formula, system, theory, remark, "log10(k_max / s⁻¹) at 300 °C in 100 Pa N2, with k_max an upper bound on the rate constant"
gas-phase reaction Al(Me-amd)I2 → AlI2 + Me-amd, "Me-amd: N,N'-dimethylacetamidinate", a collision-limit estimate on CCSD(T)//PBE0-D3(BJ) with Lindemann falloff, not checked against measurements; the program warned about an electronic state, -25.7
gas-phase reaction Ru(Me-amd)2(CO)2 → Ru(Me-amd)(CO)2 + Me-amd, "Me-amd: N,N'-dimethylacetamidinate", a collision-limit estimate on PBE0-D3(BJ) with Lindemann falloff, not checked against measurements, -5.2
gas-phase reaction Ni(PF3)4 → Ni(PF3)3 + PF3, -, a collision-limit estimate on CCSD(T)//PBE0-D3(BJ) with Lindemann falloff, not checked against measurements, 5.4
gas-phase reaction CF2C(OH)CHC(CF3)OH → CF2C(O)CHC(CF3)OH + H, -, a collision-limit estimate on PBE0-D3(BJ) with Lindemann falloff, not checked against measurements, -9.0